Calculated properties

Sr2CaAu (Cmcm) was studied in r²SCAN, where its mean density of states in a window of roughly ±0.4 eV centred on EF equals 0.906 states/eV per atom. Within MS2, TaMoCN (P3m1) is found to have a mean density of states in a window of roughly ±0.4 eV centred on EF of 0.311 states/eV per atom. Within GGA-PBEsol, Mn incorporated on the Ti sublattice (Mn_Ti) (12-fold site) in Ti6Ga2P (P-62m) (1-in-18 replacement) is found to have a mean density of states in a window of roughly ±0.4 eV centred on EF of 0.827 states/eV per atom. PdCoGe (P4/nmm) was studied in GGA-PBEsol, where its mean density of states in a window of roughly ±0.4 eV centred on EF equals 0.950 states/eV per atom, its DOS spin polarization near EF equals -38.90 % and its largest on-site spin moment equals 0.458 μ_B. A neutral native Y interstitial (Y_i) in YW4O12 (I4/mmm) (simulation box of 34 atoms) was studied in r²SCAN, where its mean density of states in a window of roughly ±0.4 eV centred on EF equals 0.244 states/eV per atom. Fe incorporated on the Cu sublattice (Fe_Cu) in Pt4Cu (C2/m) (1-in-6 replacement) was studied in BLYP (remark: doubtful: the average over energy may be far from the value at the Fermi level itself, and can even change the other way), where its mean density of states in a window of roughly ±0.4 eV centred on EF equals 1.107 states/eV per atom. Within r²SCAN, a neutral Sn vacancy (V_Sn) in CrSnO4 (I-4m2) (simulation box of 30 atoms) is found to have a mean density of states in a window of roughly ±0.4 eV centred on EF of 0.122 states/eV per atom, a DOS spin polarization near EF of 67.36 %, a total magnetization of the cell of 6 μ_B and a largest on-site spin moment of 2.416 μ_B. Within GGA-PBEsol, a neutral Li interstitial in Sc2FeS4 (I41/amd) (28-atom cell) is found to have a mean density of states in a window of roughly ±0.4 eV centred on EF of 0.373 states/eV per atom, a DOS spin polarization near EF of -94.67 %, a total magnetization of the cell of 15 μ_B and a largest on-site spin moment of 3.176 μ_B. Within r2SCAN+SOC, Zr incorporated on the In sublattice (Zr_In) in CsCl-type RhIn (with 6.25% zirconium) is found to have a mean density of states in a window of roughly ±0.4 eV centred on EF of 0.493 states/eV per atom. Within GGA-PBEsol, a neutral C vacancy (V_C) (next to 6 Ti) in Ti3MoC4 (R-3m) (simulation box of 32 atoms) is found to have a mean density of states in a window of roughly ±0.4 eV centred on EF of 0.338 states/eV per atom. Within HSE06, Ga incorporated on the Si sublattice (Ga_Si) in CoPdSi (P4/nmm) (1-in-8 replacement) is found to have a mean density of states in a window of roughly ±0.4 eV centred on EF of 0.154 states/eV per atom and a largest on-site spin moment of 1.577 μ_B. Within GGA-PBEsol, a neutral Zn vacancy (V_Zn) in Zn2Ga (I4/mmm) (simulation box of 27 atoms) (remark: doubtful) is found to have a mean density of states in a window of roughly ±0.4 eV centred on EF of 0.259 states/eV per atom. Within HISS, the neutral C interstitial (C_i) in HfAs (R3m) (simulation box of 28 atoms) is found to have a mean density of states in a window of roughly ±0.4 eV centred on EF of 0.190 states/eV per atom. Within GGA-PBEsol, Ba incorporated on the La sublattice (Ba_La) in Ca2LaAl9 (R-3m) (1-in-4 replacement) is found to have a mean density of states in a window of roughly ±0.4 eV centred on EF of 0.453 states/eV per atom. A neutral Ni-on-Se antisite defect (Ni_Se) in NbNi2Te2Se (P-1) (simulation box of 36 atoms) was studied in HSE06, where its mean density of states in a window of roughly ±0.4 eV centred on EF equals 0.326 states/eV per atom. Sc6PtSe2 (P-62m) was studied in MS0, where its mean density of states in a window of roughly ±0.4 eV centred on EF equals 0.964 states/eV per atom. Within r²SCAN, a neutral Pd-on-Pt antisite defect (Pd_Pt) (7-fold site) in SrCa2Pt8Pd (C2/m) (simulation box of 36 atoms) is found to have a mean density of states in a window of roughly ±0.4 eV centred on EF of 0.572 states/eV per atom. Within LDA, Zr incorporated on the W sublattice (Zr_W) (site 1 of 3) in Nb2W5C2N5 (P-6m2) (with 20% zirconium) is found to have a mean density of states in a window of roughly ±0.4 eV centred on EF of 0.296 states/eV per atom. Within r2SCAN+D4, Sr2Au4Ga3Al (P-4m2) is found to have a mean density of states in a window of roughly ±0.4 eV centred on EF of 0.417 states/eV per atom. CrPt5P (P4/mmm) was studied in OFR2, where its mean density of states in a window of roughly ±0.4 eV centred on EF equals 0.712 states/eV per atom, its DOS spin polarization near EF equals 66.05 % and its largest on-site spin moment equals 3.235 μ_B. Within r2SCAN+rVV10, a neutral S vacancy (next to 2 La and 4 Y) in La3Y5S8 (R-3m) (32-atom cell) is found to have a mean density of states in a window of roughly ±0.4 eV centred on EF of 0.469 states/eV per atom. UFeC2 (P4/nmm) was studied in GGA-PBEsol, where its mean density of states in a window of roughly ±0.4 eV centred on EF equals 1.176 states/eV per atom. Within GGA-PBEsol, vanadium incorporated on the W sublattice in WMoNi2 (P4/mmm) (1-in-8 replacement) is found to have a mean density of states in a window of roughly ±0.4 eV centred on EF of 0.957 states/eV per atom. Within r2SCAN+SOC, TiS (P-6m2) is found to have a mean density of states in a window of roughly ±0.4 eV centred on EF of 0.274 states/eV per atom.